Calculated properties

We ran DD-PBE0 on HSE06 geometries on a Ge-vacancy complex (Vac_Si–Ge_Si) in Si (charge -1, spin 3/2, about C3v symmetry, nucleus: Si with 4 Si at 2.36 to 2.37 Å, 6.54 Å from the atom with the most spin, mean of 3 alike) (remark: the ground state is unsure; the isotropic part lacks core polarization) and found that its Fermi-contact hyperfine coupling a for silicon-29 is -5.96 MHz and its ²⁹Si dipolar hyperfine coupling T (A∥ = a_iso + 2T) is -1.26 MHz.